LiAgSr2O4 in P4/mmm
functional: r2SCAN with independent particles and r2SCAN's gap, where absorption reaches 1 per μm
remark: by direct transitions alone, 0.88 eV above the indirect gap
photon energy at which the absorption coefficient reaches 1 μm⁻¹: 1.95 eV

NaCdP in P4/nmm
functional: r2SCAN+rVV10 with independent particles and HSE06's gap, where absorption reaches 1 per μm
photon energy at which the absorption coefficient reaches 1 μm⁻¹: 1.02 eV

K3Cu3As2 in R-3m
functional: r2SCAN+rVV10 with independent particles and HSE06's gap, where absorption reaches 1 per μm
photon energy at which the absorption coefficient reaches 1 μm⁻¹: 2.07 eV

rhombohedral NaAsF6 in R-3, gap: own, wavelength: 589, thickness: 500
functional: r2SCAN with independent particles and r2SCAN's gap, where absorption reaches 1 per μm
remark: by direct transitions alone, 0.49 eV above the indirect gap
photon energy at which the absorption coefficient reaches 1 μm⁻¹: 7.18 eV

CsF5 in Imm2
functional: r2SCAN with independent particles and HSE06's gap, where absorption reaches 1 per μm
photon energy at which the absorption coefficient reaches 1 μm⁻¹: 4.51 eV

Na4ZnPCl3 in P4/nmm
functional: r2SCAN+rVV10 with independent particles and HSE06's gap, where absorption reaches 1 per μm
remark: 0.33 eV above the gap
photon energy at which the absorption coefficient reaches 1 μm⁻¹: 2.36 eV

AuSiSb in R3m
functional: r2SCAN with independent particles and r2SCAN's gap, where absorption reaches 1 per μm
remark: by direct transitions alone, 1.19 eV above the indirect gap
photon energy at which the absorption coefficient reaches 1 μm⁻¹: 1.97 eV

In3SnPS3 in P3m1
functional: an independent-particle absorption spectrum (r2SCAN, shifted to HSE06's gap)
remark: by direct transitions alone, 0.07 eV above the indirect gap
photon energy at which the absorption coefficient reaches 1 μm⁻¹: 1.16 eV